Calculated properties

crystal & symmetry & case & theory & remark & result \\
\hline
C & Fd-3m & Se on C's site, charge +2 & r2SCAN & such values missed their lab check & initial-state C 1s binding-energy shift from the perfect crystal (mean over 4 atoms 1.8 Å from the defect's centre) 2.79 eV; initial-state C 1s binding-energy shift from the perfect crystal (mean over 11 atoms 2.6 Å from the defect's centre) 1.97 eV \\
an isolated pair of neutral Ga and Cd atoms & - & lowest electronic state found, relative to the separate atoms & scalar-relativistic r²SCAN & not checked against measurements & interaction energy (0.3 Å apart) 9216.3 eV; interaction energy (0.35 Å apart) 6166.8 eV; interaction energy (0.4 Å apart) 4317.4 eV; interaction energy (0.45 Å apart) 3105.2 eV; interaction energy (0.5 Å apart) 2210.8 eV; interaction energy (0.6 Å apart) 1181.8 eV \\
Ag in place of one Rh atom 0.8 Å below the Si-terminated MnP-type RhSi(011) surface & - & axes b < a < c & rev-vdW-DF2 & this method missed its lab check on pure metals & substitution energy (Ag taken from solid Ag, Rh returned to solid Rh) 1.50 eV; segregation energy (from the like site 3.3 Å deep, negative if this site is favored) -0.52 eV \\
amorphous InGaZnO4 cooled from the melt at 270 K/ps & - & O atom (bonded to 1 Ga and 3 Zn; 3.89 Å from the defect) at an O vacancy holding two H (charge +2; as one H on metal and a hydroxyl; the missing O was bonded to 2 In and 2 Ga; nearest metals Ga at 1.8 Å, In at 2.0 Å, Ga at 2.4 Å, In at 2.6 Å and In at 3.7 Å) & r2SCAN & such values missed their lab check; a learned potential made the glass & quadrupole coupling C_Q of ¹⁷O 2.63 MHz; field-gradient asymmetry η 0.75 \\
a free-standing (100) film of 8 cation layers cut from tetragonal (P42/nmc) ZrO2 & - & indexed on a 3.6 × 3.6 × 5.2 Å cell, with 2 × (O replaced by 2 F) on each face per 37 Å² cell & LDA on r²SCAN+rVV10 geometries & not checked against measurements & surface energy (mean of both faces, relative to the crystal and free HF and H2O at 0 K) -0.38 J/m²; energy relative to the bulk monoclinic (P21/c) phase and free HF and H2O at 0 K -57.2 meV per cation; energy of the crystal that it was cut from relative to the bulk monoclinic (P21/c) phase 54.7 meV per cation; magnitude of the difference between its faces' vacuum levels 0.00 eV \\
perovskite-structured SrTiO3 & - & (110)-oriented film under 0% biaxial strain, monoclinic Cm phase, pseudocubic axes with a ≤ b & LDA & the same calculation in PBEsol on the r2SCAN+rVV10 structure missed its lab check; its symmetry isn't settled & optical permittivity along a 6.34; optical permittivity along b 6.37; optical permittivity along c 6.32 \\
sapphire (Al2O3) & - & (N_O–H_i) defect complex, global-minimum configuration found for each charge state & DD-r²SCAN & the pair may not be bound; not checked against measurements & relaxation volume (charge -2, Fermi level at the valence band top) 9.1 Å³; relaxation volume (charge -2, Fermi level at the conduction band bottom) -7.0 Å³; slope of the formation energy with tensile biaxial strain in the (001) plane (charge -2, Fermi level at the valence band top) -587 meV/%; slope of the formation energy with tensile strain under uniaxial stress along [100] (charge -2, Fermi level at the valence band top, minimum over orientations) -229 meV/%; slope of the formation energy with tensile strain under uniaxial stress along [100] (charge -2, Fermi level at the valence band top, maximum over orientations) -184 meV/% \\
monoclinic As2Se3 & P21/c & Ta_i center & HSE06 & - & distance from the Ta atom to its nearest neighbour, Se (charge +4) 2.42 Å; distance from the Ta atom to its nearest neighbour, Se (charge +1) 2.42 Å; distance from the Ta atom to its nearest neighbour, Se (charge -1) 2.46 Å \\